We ran PBEsol on a slab model of the (0001) surface of In3Ir2 (~11 Å thick) and found that its lattice constant a is 4.490 Å, its mean nearest-neighbour distance is 2.728 Å and its distance between the outermost atomic planes is 9.382 Å.
When Re_Cu in stannite CdCu2GeTe4 (1 in every 8 substituted) is calculated with r²SCAN, the lattice constant a is 6.199 Å, the c is 12.13 Å, the average nearest-neighbor distance at the 4-coordinate dopant site is 2.553 Å and the change in cell volume per atom is 1.649 %.
When Co_Pt in PtRh7 (Fm-3m, No. 225) (1 in every 4 substituted) is calculated with r²SCAN, the lattice constant a is 7.615 Å, the average nearest-neighbor distance at the 12-coordinate dopant site is 2.660 Å and the change in cell volume per atom is -0.813 %.
When SnSi2N4 (Pm, No. 6) is calculated with r²SCAN, the lattice constant a is 7.896 Å, the cell parameter along the b axis is 3.065 Å, the c is 7.985 Å, the D_calc is 4.493 g/cm^3, the mean nearest-neighbour distance is 1.769 Å and the angle between the a and c axes of the conventional cell is 118.0 deg.